Simulation summary

LDA gives TaMoS2Te2 [Pm] a density of states within about 0.4 eV of the Fermi energy of 0.581 states/eV per atom.

r2SCAN+SOC gives a neutral zinc vacancy (V(Zn)) (site 1 of 2) in MgAgZn₂ [I4̄m2, #119] (32-site supercell) (remark: doubtful) a density of states within about 0.4 eV of the Fermi energy of 0.248 states/eV per atom.